With PET-MAD-S 1.6 (machine-learned potential), we obtain for tetragonal calcium platinum nitride CaPtN (P4/mmm) a formation energy per atom of -0.79 eV/atom.
With r²SCAN, we obtain for orthorhombic niobium phosphide NbP (Cmcm) a formation energy per atom of -0.82 eV/atom.
Calculations on GaMo2C MAX phase with HSE yield a formation energy per atom of -0.15 eV/atom.
With r²SCAN, we obtain for tetragonal ruthenium platinum nickel germanide RuPtNi2Ge2 (P4mm) a formation energy per atom of -0.25 eV/atom.
With r²SCAN+SOC, we obtain for tetragonal tantalum titanium indium boride TaTi2InB (P4/mmm) a formation energy per atom of -0.34 eV/atom.
Calculations on Tl2SnPbBr6 (R3) with SevenNet-l3i5 (machine-learned potential) yield a formation energy per atom of -0.96 eV/atom.
With RPA@r²SCAN, we obtain for tetragonal intermetallic TaRh2Ni (P4/mmm) a formation energy per atom of -0.51 eV/atom.
Calculations on tetragonal Ga2In2BSb5 (I-4m2) with r²SCAN yield a formation energy per atom of 0.02 eV/atom.
Calculations on orthorhombic intermetallic La2NiGa3 (Pmm2) with r²SCAN yield a formation energy per atom of -0.64 eV/atom.
Calculations on rhombohedral indium gallium aluminum arsenide In2Ga2Al3As7 (R3m) with DFT-LDA (remark: doubtful: it includes the strain energy of another functional's geometry) yield a formation energy per atom of -0.32 eV/atom.
Calculations on tetragonal magnesium mercury selenide MgHgSe2 (I-42d) with HSE yield a formation energy per atom of -0.85 eV/atom.
With DFT-LDA, we obtain for hexagonal intermetallic ZrCuSn (P6_3mc) (remark: doubtful: it includes the strain energy of another functional's geometry) a formation energy per atom of -0.45 eV/atom.